Computed values

Formula; Space group; Functional; Theoretical Eg [eV]
BaO3; Aea2; hybrid DFT (HSE06); 4.6
K2FeC4O4; Fddd; GW (G₀W₀@r2SCAN); 5.8